First-principles data

We ran scalar-relativistic r2SCAN on the Al + Ga system (two neutral atoms in free space) (lowest electronic state found, head-on collision, vs. center-of-mass energy) (remark: not checked against measurements) and found that its minimum approach distance at an energy of 1000 eV is 0.4615 Å and its minimum approach distance at an energy of 3000 eV is 0.307 Å.

When polar Pca2₁ ZrO₂ containing Ca on 3.12% of cation sites together with compensating O-site vacancies on 1.56% of O sites (biaxially strained (+1%) (111) film, one Zr₃₁CaO₆₃ special quasi-random supercell, monodomain state, direction 1 the long axis and direction 3 the polar axis, with P measured from fluorite) is calculated with GGA-PBEsol (remark: not checked against measurements), the stiffness tensor element c11 is 321 GPa, the stiffness tensor element c22 is 356 GPa, the stiffness tensor element c33 is 356 GPa, the stiffness tensor element c23 is 119 GPa, the stiffness tensor element c13 is 101 GPa and the stiffness tensor element c12 is 127 GPa.